Calculated properties

| compound | symmetry | case | functional | remark | surface energy [J/m2] |
|---|---|---|---|---|---|
| SrAgCu2Sb2 | P-3m1 | (10-10) surface, 11.4 Å film | WC | doubtful: it includes the strain energy of another functional's geometry | 1.0 |